Rh (rhodium) in #225, foreign Ru atom on the (111) crystal face, surface: vicinal (332) (unreconstructed), step: B (close-packed, triangular microfacet), terrace width: 12.3 Å, line density: 1 Ru/8.0 Å of step, site: substitutional Ru_Rh in the step edge
functional: LDA on rescaled PBEsol geometries
magnetic moment of Ru: 0.0 μB